DFT results

compound; system; theory; remark; distance from O to its nearest bonded Hf neighbour [angstrom]; max. O-Hf bond distance [angstrom]; O(surface)-Si(adsorbate) bond distance [angstrom]
bare m-HfO₂(-111) surface; "surface O atom (bonded to 2 Hf, and to Si of the adsorbate; 0.1 Å above the adsorbate-free surface's top heavy atom) beside reacted SiH2(NHtBu)2 (split into C4H12NSi (on Hf and O) and C4H10N (on Hf)), surface concentration Γ = 0.76 nm⁻²"; r2SCAN+rVV10; other products may be lower; 2.14; 2.27; 1.61